Calculated properties

elementary step Mo(CH2CHCH2)4* + * → Mo(CH2CHCH2)3* + CH2CHCH2* on Mo(110) by harmonic transition-state theory on r²SCAN+rVV10//rev-vdW-DF2 (remark: the same calculation in rev-vdW-DF2 missed its lab check on barriers) -> log10 of the forward rate constant in s⁻¹ at 200 °C 5.5, log10 of the forward rate constant in s⁻¹ at 300 °C 6.8, log10 of the forward rate constant in s⁻¹ at 400 °C 7.8, log10 of the reverse rate constant in s⁻¹ at 300 °C, per site at unit coverages -34.0, log10 of the reaction probability per incident gas molecule at 300 °C 0.0
the reaction ZnCl* → Zn* + Cl* on W(110) by harmonic transition-state theory on optB88-vdW//rev-vdW-DF2 (remark: the same calculation in rev-vdW-DF2 missed its lab check on barriers; the saddle is mainly another motion than the bond's breaking) -> log10 of the forward rate constant in s⁻¹ at 200 °C 11.9, log10 of the forward rate constant in s⁻¹ at 300 °C 12.0, log10 of the forward rate constant in s⁻¹ at 400 °C 12.0, log10 of the reverse rate constant in s⁻¹ at 300 °C, per site at unit coverages 8.4
reaction Si2H6* → SiH3SiH2* + H* on Si-terminated CoSi2(111) precovered with 3.6 CO per nm², A = 1.12 nm² by harmonic transition-state theory on optB88-vdW//rev-vdW-DF2 (remark: the same calculation in rev-vdW-DF2 missed its lab check on clean surfaces' barriers) -> log10 of the forward rate constant in s⁻¹ at 200 °C 5.3, log10 of the forward rate constant in s⁻¹ at 300 °C 6.4, log10 of the forward rate constant in s⁻¹ at 400 °C 7.1, log10 of the reverse rate constant in s⁻¹ at 300 °C, per site at unit coverages 3.8, log₁₀ of the reaction probability per gas-surface collision at 300 °C, without blocking by the layer -4.7
Ti–ligand bond breaking in Ti(CH3CH(CH3)O)3* to form Ti(CH3CH(CH3)O)2* and CH3CH(CH3)O* on the Al-terminated Al3Ti(110) slab by harmonic transition-state theory on optB88-vdW//rev-vdW-DF2 (remark: the same calculation in rev-vdW-DF2 missed its lab check on barriers) -> log10 of the forward rate constant in s⁻¹ at 200 °C 2.5, log10 of the forward rate constant in s⁻¹ at 300 °C 4.2, log10 of the forward rate constant in s⁻¹ at 400 °C 5.4, log10 of the reverse rate constant in s⁻¹ at 300 °C, per site at unit coverages 8.4